Simulation summary

According to r2SCAN, CrMn2Pd (space group P4/mmm) has a volume of 14.5 Å³/atom.